With r2SCAN, we obtain for an O atom (bonded to 3 In and 1 Ga; 3.85 Å from the defect) at an O vacancy holding one H (charge -1; as H on metal; the missing O was bonded to 1 In, 1 Ga and 2 Zn; nearest metals Zn at 1.8 Å, In at 2.0 Å, Ga at 2.2 Å, Zn at 2.3 Å and In at 3.4 Å) in a-InGaZnO4 cooled at a rate of 270 × 10¹² K/s (remark: such values missed their lab check; a learned potential made the glass; it may ionize in a larger cell; metals trap two of the electrons, and in HSE06 such forms are almost never as stable as charge +1; includes a lasting rearrangement of the glass; the sign means little, as η is near 1) a ¹⁷O NMR quadrupolar coupling parameter C_Q of 2.73 MHz and an EFG tensor asymmetry of 0.92.